Calculated properties

Q: What does PET-OMAD-S (machine-learned potential) give for TaIr2In [I4/mmm]?
A: The elastic constant C44 is 107.6 GPa, the Poisson's ratio (Hill average) is 0.316, the longitudinal speed of sound in a polycrystal is 4.700 km/s, the transverse speed of sound in a polycrystal is 2.439 km/s and the elastic Debye temperature is 322.7 K.

Q: What does MACE-MPA-0 (machine-learned potential) give for Ge1 Ru2 Si1 Y1 [I4mm]?
A: The elastic constant C44 is 50.03 GPa, the Poisson's ratio (Hill average) is 0.283, the longitudinal speed of sound in a polycrystal is 5.318 km/s, the transverse speed of sound in a polycrystal is 2.928 km/s and the elastic Debye temperature is 373.4 K.

Q: What does SevenNet-0 (machine-learned potential) give for Mo3 Ni1 Rh2 [P-6m2]?
A: The elastic constant C44 is 38.80 GPa, the Poisson's ratio (Hill average) is 0.456, the longitudinal speed of sound in a polycrystal is 4.734 km/s, the transverse speed of sound in a polycrystal is 1.351 km/s and the elastic Debye temperature is 188.1 K.

Task: estimate the SevenNet-l3i5 (machine-learned potential) result for Ga2 In1 La1 Pd1 [I-4m2].
Answer: elastic constant C44 27.06 GPa, Poisson's ratio (Hill average) 0.367, longitudinal speed of sound in a polycrystal 3.815 km/s, transverse speed of sound in a polycrystal 1.747 km/s and elastic Debye temperature 211.2 K

Q: What does PET-MAD-S 1.6 (machine-learned potential) give for Mg1 N1 Sc1 V2 [P4/mmm]?
A: The elastic constant C44 is 51.68 GPa, the Poisson's ratio (Hill average) is 0.303, the longitudinal speed of sound in a polycrystal is 7.395 km/s, the transverse speed of sound in a polycrystal is 3.932 km/s and the elastic Debye temperature is 538.9 K.

Q: What does PET-OMat-S (machine-learned potential) give for Hf4 W1 [I4/m]?
A: The elastic constant C44 is 35.00 GPa, the Poisson's ratio (Hill average) is 0.358, the longitudinal speed of sound in a polycrystal is 3.132 km/s, the transverse speed of sound in a polycrystal is 1.473 km/s and the elastic Debye temperature is 178.6 K.

Q: What does HSE06 give for BaIn2 [P63/mmc]?
A: The elastic constant C44 is 36.80 GPa, the Poisson's ratio (Hill average) is 0.178, the longitudinal speed of sound in a polycrystal is 3.335 km/s, the transverse speed of sound in a polycrystal is 2.088 km/s and the elastic Debye temperature is 213.5 K.

Q: What does PET-OMat-S (machine-learned potential) give for Fe1 Nb1 Pd1 Pt1 [I-4m2]?
A: The elastic constant C44 is 109.3 GPa, the Poisson's ratio (Hill average) is 0.328, the longitudinal speed of sound in a polycrystal is 4.760 km/s, the transverse speed of sound in a polycrystal is 2.411 km/s and the elastic Debye temperature is 325.4 K.

Q: What does PET-OMAD-S (machine-learned potential) give for Ta2W3C2N3 [P3m1]?
A: The elastic constant C44 is 177.9 GPa, the Poisson's ratio (Hill average) is 0.264, the longitudinal speed of sound in a polycrystal is 6.222 km/s, the transverse speed of sound in a polycrystal is 3.522 km/s and the elastic Debye temperature is 533.4 K.

Task: estimate the MACE-MPA-0 (machine-learned potential) result for Y6NbSe12 [R-3].
Answer: elastic constant C44 15.81 GPa, Poisson's ratio (Hill average) 0.363, longitudinal speed of sound in a polycrystal 3.426 km/s, transverse speed of sound in a polycrystal 1.586 km/s and elastic Debye temperature 177.2 K

Q: What does LDA give for Ga2 Sn1 Te1 [I-42d]?
A: The elastic constant C44 is 33.77 GPa, the Poisson's ratio (Hill average) is 0.263, the longitudinal speed of sound in a polycrystal is 3.853 km/s, the transverse speed of sound in a polycrystal is 2.185 km/s and the elastic Debye temperature is 236.6 K.

Q: What does PET-MAD-S 1.6 (machine-learned potential) give for Hf1 Pd2 Si4 V1 [P4/mmm]?
A: The elastic constant C44 is 61.72 GPa, the Poisson's ratio (Hill average) is 0.361, the longitudinal speed of sound in a polycrystal is 5.305 km/s, the transverse speed of sound in a polycrystal is 2.477 km/s and the elastic Debye temperature is 343.5 K.

Q: What does PET-OMAD-S (machine-learned potential) give for Sc3 Zr1 [P4/mmm]?
A: The elastic constant C44 is 35.56 GPa, the Poisson's ratio (Hill average) is 0.308, the longitudinal speed of sound in a polycrystal is 4.739 km/s, the transverse speed of sound in a polycrystal is 2.498 km/s and the elastic Debye temperature is 292.0 K.

Q: What does MACE-MPA-0 (machine-learned potential) give for Al1 Cu1 Sn1 Te4 [I-4]?
A: The elastic constant C44 is 19.69 GPa, the Poisson's ratio (Hill average) is 0.277, the longitudinal speed of sound in a polycrystal is 3.007 km/s, the transverse speed of sound in a polycrystal is 1.670 km/s and the elastic Debye temperature is 174.1 K.

Task: estimate the SevenNet-l3i5+D3(BJ) (machine-learned potential) result for Hf1 La1 Nb1 O6 [P-31c].
Answer: elastic constant C44 58.03 GPa, Poisson's ratio (Hill average) 0.317, longitudinal speed of sound in a polycrystal 5.643 km/s, transverse speed of sound in a polycrystal 2.919 km/s and elastic Debye temperature 400.6 K

Task: estimate the SevenNet-l3i5 (machine-learned potential) result for Ba1 Cu1 Pt1 Zn1 [R3m].
Answer: elastic constant C44 6.03 GPa, Poisson's ratio (Hill average) 0.363, longitudinal speed of sound in a polycrystal 3.158 km/s, transverse speed of sound in a polycrystal 1.464 km/s and elastic Debye temperature 169.8 K

Q: What does PET-OMat-S (machine-learned potential) give for Ag1 La3 N3 [P4/mmm]?
A: The elastic constant C44 is 45.28 GPa, the Poisson's ratio (Hill average) is 0.287, the longitudinal speed of sound in a polycrystal is 4.896 km/s, the transverse speed of sound in a polycrystal is 2.674 km/s and the elastic Debye temperature is 334.0 K.

Q: What does PET-OMAD-S (machine-learned potential) give for LaYGa2In2 [P-3m1]?
A: The elastic constant C44 is 45.82 GPa, the Poisson's ratio (Hill average) is 0.270, the longitudinal speed of sound in a polycrystal is 3.805 km/s, the transverse speed of sound in a polycrystal is 2.137 km/s and the elastic Debye temperature is 245.4 K.

Q: What does SevenNet-0 (machine-learned potential) give for Hf2 N1 Nb1 Ti1 [P4/mmm]?
A: The elastic constant C44 is 33.81 GPa, the Poisson's ratio (Hill average) is 0.358, the longitudinal speed of sound in a polycrystal is 4.527 km/s, the transverse speed of sound in a polycrystal is 2.129 km/s and the elastic Debye temperature is 275.4 K.

Q: What does MACE-MPA-0 (machine-learned potential) give for Cd4SSe2Te [R3m]?
A: The elastic constant C44 is 11.62 GPa, the Poisson's ratio (Hill average) is 0.348, the longitudinal speed of sound in a polycrystal is 3.324 km/s, the transverse speed of sound in a polycrystal is 1.606 km/s and the elastic Debye temperature is 171.5 K.

Q: What does PBEsol give for ordered CuIn0.5Ga0.5Te2 [I-42m]?
A: The elastic constant C44 is 31.48 GPa, the Poisson's ratio (Hill average) is 0.312, the longitudinal speed of sound in a polycrystal is 3.723 km/s, the transverse speed of sound in a polycrystal is 1.945 km/s and the elastic Debye temperature is 213.0 K.

Task: estimate the SevenNet-l3i5 (machine-learned potential) result for Al7 P6 Sb1 [R3m].
Answer: elastic constant C44 31.46 GPa, Poisson's ratio (Hill average) 0.291, Vickers hardness (empirical estimate) 5.442 GPa, longitudinal speed of sound in a polycrystal 6.750 km/s, transverse speed of sound in a polycrystal 3.664 km/s and elastic Debye temperature 434.8 K

Q: What does SevenNet-l3i5 (machine-learned potential) give for Ba2 Ca1 Ru1 Se6 [I4/m]?
A: The elastic constant C44 is 10.28 GPa, the Poisson's ratio (Hill average) is 0.362, the longitudinal speed of sound in a polycrystal is 3.351 km/s, the transverse speed of sound in a polycrystal is 1.556 km/s and the elastic Debye temperature is 171.1 K.

Task: estimate the PET-OMat-S (machine-learned potential) result for Au1 Nb2 Pt1 [I4/mmm].
Answer: elastic constant C44 118.1 GPa, Poisson's ratio (Hill average) 0.316, longitudinal speed of sound in a polycrystal 4.650 km/s, transverse speed of sound in a polycrystal 2.412 km/s and elastic Debye temperature 312.3 K

Task: estimate the PET-OMAD-S (machine-learned potential) result for S1 Sc1 [P6_3/mmc].
Answer: elastic constant C44 86.63 GPa, Poisson's ratio (Hill average) 0.262, longitudinal speed of sound in a polycrystal 6.804 km/s, transverse speed of sound in a polycrystal 3.864 km/s and elastic Debye temperature 493.9 K

Q: What does PET-OMat-S (machine-learned potential) give for Cu2 Ir1 Rh1 [P4mm]?
A: The elastic constant C44 is 116.2 GPa, the Poisson's ratio (Hill average) is 0.294, the longitudinal speed of sound in a polycrystal is 4.894 km/s, the transverse speed of sound in a polycrystal is 2.645 km/s and the elastic Debye temperature is 371.8 K.

Task: estimate the PBEsol result for AgZnSn [F-43m].
Answer: elastic constant C44 18.08 GPa, Drude plasma energy (mean over directions) 7.785 eV, resistivity times mean free path, ρλ (mean over directions) 9.922 10⁻¹⁶ Ω m², Poisson's ratio (Hill average) 0.425, longitudinal speed of sound in a polycrystal 3.326 km/s and transverse speed of sound in a polycrystal 1.199 km/s

Task: estimate the PET-MAD-S 1.6 (machine-learned potential) result for ordered In0.4Al0.6P [I-4m2].
Answer: elastic constant C44 52.48 GPa, Poisson's ratio (Hill average) 0.270, Vickers hardness (empirical estimate) 6.045 GPa, longitudinal speed of sound in a polycrystal 6.078 km/s, transverse speed of sound in a polycrystal 3.413 km/s and elastic Debye temperature 400.6 K

Task: estimate the PBEsol result for Hf2Sn2SeS [P4mm].
Answer: elastic constant C44 16.64 GPa, Poisson's ratio (Hill average) 0.339, longitudinal speed of sound in a polycrystal 4.154 km/s, transverse speed of sound in a polycrystal 2.051 km/s and elastic Debye temperature 250.9 K

Q: What does MACE-MPA-0 (machine-learned potential) give for ordered Hg0.4Zn0.6Se0.8Te0.2 [R3m]?
A: The elastic constant C44 is 14.50 GPa, the Poisson's ratio (Hill average) is 0.334, the longitudinal speed of sound in a polycrystal is 3.323 km/s, the transverse speed of sound in a polycrystal is 1.660 km/s and the elastic Debye temperature is 183.2 K.

Task: estimate the PET-OMat-S (machine-learned potential) result for As2 Ga7 P2 Sb3 [R3m].
Answer: elastic constant C44 29.87 GPa, Poisson's ratio (Hill average) 0.245, Vickers hardness (empirical estimate) 4.986 GPa, longitudinal speed of sound in a polycrystal 4.449 km/s, transverse speed of sound in a polycrystal 2.584 km/s and elastic Debye temperature 289.9 K

Task: estimate the PET-OMAD-S (machine-learned potential) result for Nb5WC3N3 [P3m1].
Answer: elastic constant C44 158.8 GPa, Poisson's ratio (Hill average) 0.267, longitudinal speed of sound in a polycrystal 7.470 km/s, transverse speed of sound in a polycrystal 4.211 km/s and elastic Debye temperature 635.7 K